Simulation summary

| Formula | Symmetry | Method | Average bond length from Ba to its 5 closest atoms [Å] |
|---|---|---|---|
| monoclinic Ba6S5 | C2/m, No. 12 | DFT-r2SCAN | 3.206 |